DFT results

- Ti2Ru in Fmmm: r2SCAN mass per unit volume 7.157 g/cm³, average nearest-neighbor distance 2.645 Å, mean interatomic distance between titanium and its 14 nearest neighbouring atoms 2.896 Å